Q: What does HSE give for an As substitutional on C in BaNCOI [Pnma] (1 in every 8 substituted)?
A: The substitutional energy is 3.22 eV.

Task: estimate the GGA-PBEsol result for the (001) surface plane of Sn2In [I4/mmm] (t_film = 14.7 Å) (remark: doubtful).
Answer: N(E) within ~0.2 eV of EF 0.623 states/eV per atom

Task: estimate the HSE result for a neutral O-site vacancy (site 5 of 8) in Fe4La3CaO12 [Pm] (vs. pure elements, 40 atoms/cell) (remark: doubtful: it includes the strain energy of another functional's geometry).
Answer: E_form 1.71 eV

Task: estimate the SOGGA result for a Bi substitutional on Pt (site 1 of 2) in Pt3VS8 [P-3m1] (1 in every 9 substituted) (remark: doubtful: it includes the strain energy of another functional's geometry).
Answer: substitutional energy 1.56 eV

Task: estimate the r²SCAN result for ZnHf2N [R-3m].
Answer: cell length a 3.214 Å, lattice parameter c 20.62 Å, theoretical density 11.78 g/cm3, average nearest-neighbor distance 2.396 Å and min. internuclear distance 2.239 Å

Q: What does HSE give for SrAs3 [C2/m] (remark: doubtful: it includes the strain energy of another functional's geometry)?
A: The formation energy per atom is -0.70 eV/atom.

Task: estimate the vdW-DF2 result for a neutral B interstitial defect in In2AgAuNi [P3m1] (supercell size: 30 atoms) (remark: doubtful: the cells may differ in a second way, such as a distortion that only some of them made, so their differences needn't come from the stated change).
Answer: N(E) within ~0.4 eV of EF 0.433 states/eV per atom

Task: estimate the GGA-PBEsol result for a Se substitutional on P (site 4 of 7) in Al6BP7 [R3m] (1 in every 21 substituted) (remark: doubtful).
Answer: net spin magnetisation per cell 0.381 μ_B and highest spin moment of any atom 0.008 μ_B